Calculated properties

Crystal  System  Theory  Remark  Unrelaxed trap level (0 → -1, initial-state geometry) above the valence band top of amorphous HfO2 [eV]  E(q = -1, geometry of q = 0) − E(q = -1, relaxed geometry) [eV]  Unrelaxed trap level (-1 → 0, initial-state geometry) above the valence band top of amorphous HfO2 [eV]  E(q = 0, geometry of q = -1) − E(q = 0, relaxed geometry) [eV]  ΔQ = (Σ mi ΔR_i²)^½ between charge states 0 and -1 [amu^½ Å]
hafnium substituting for aluminum near the interface of amorphous HfO2 on amorphous Al2O3  a-Al2O3 side, 0.4 Å from interface 1, site with 5 O nearest neighbors  HSE06  one site in one model; not converged with the cell's size; this method missed its lab check  5.45  0.95  3.55  0.96  3.4